Crystal	Space group	System	Theory	Remark	Average DOS within approximately ±0.4 eV of the Fermi level [states/eV per atom]
orthorhombic CaO4Ti2	Cmcm	Pd_Ti, 1 of 12 replaced	rev-vdW-DF2	-	0.381
Zr2GaSb3	P-4m2	Zn substituting for Ga, 1 in 4	hybrid DFT (HSE06)	-	0.318
orthorhombic AuCa5Si2	Fmmm	Bi_Si, 1 of 8 replaced	HSE03	doubtful: the average over energy may be far from the value at the Fermi level itself, and can even change the other way	0.454
hexagonal CN4Ta5	P-6m2	W_Ta (site 3 of 3), 5% W-doped	DFT (r2SCAN)	-	0.211